Computed values

compound  symmetry  theory  remark  result
InGaAsN  I2₁2₁2₁, no. 24  DFT (PBEsol)  -  ρ 6.175 g/cm3; avg. NN distance rNN 2.160 Å; unit cell dimension a 5.206 Å; lattice constant b 5.410 Å; cell length c 10.44 Å; average distance from As to its 4 nearest neighbors 2.528 Å
CsTlAgTiF6  F-43m  DFT (PBE)  doubtful  ρ 5.504 g/cm3; unit cell dimension a 9.014 Å; average distance from Tl to its 12 nearest neighbors 3.199 Å; average distance from Cs to its 12 nearest neighbors 3.199 Å
Zr₃SiO₈  P2/m, no. 10  DFT (r2SCAN)  -  ρ 5.124 g/cm3; avg. NN distance rNN 1.958 Å; unit cell dimension a 4.678 Å; lattice constant b 3.155 Å; cell length c 9.440 Å; interaxial angle β in the conventional cell 91.59 degrees
Li₁₀PNCl₄  Pm, no. 6  DFT (PBE)  -  ρ 1.637 g/cm3; avg. NN distance rNN 2.263 Å; unit cell dimension a 6.923 Å; lattice constant b 3.918 Å; cell length c 9.597 Å; interaxial angle β in the conventional cell 93.22 degrees
GeSi₅P₄N₄  Pm, no. 6  DFT (PBE)  -  ρ 2.982 g/cm3; avg. NN distance rNN 1.904 Å; unit cell dimension a 8.629 Å; lattice constant b 3.312 Å; cell length c 8.705 Å; interaxial angle β in the conventional cell 118.4 degrees
LaLu5ScAlO12  Cm  DFT (r2SCAN)  -  ρ 8.006 g/cm3; avg. NN distance rNN 2.038 Å; unit cell dimension a 11.16 Å; lattice constant b 8.748 Å; cell length c 5.431 Å; interaxial angle β in the conventional cell 90.15 degrees
PbGe₂Si₃C₃Sn₃  Cm, no. 8  DFT (r2SCAN)  -  ρ 5.759 g/cm3; avg. NN distance rNN 2.135 Å; unit cell dimension a 17.66 Å; lattice constant b 3.422 Å; cell length c 8.241 Å; interaxial angle β in the conventional cell 106.2 degrees
Zn₃PbSn₂As₅P  I2₁2₁2₁, no. 24  DFT (PBE)  -  ρ 5.523 g/cm3; avg. NN distance rNN 2.507 Å; unit cell dimension a 5.967 Å; lattice constant b 5.968 Å; cell length c 35.33 Å; average distance from P to its 4 nearest neighbors 2.497 Å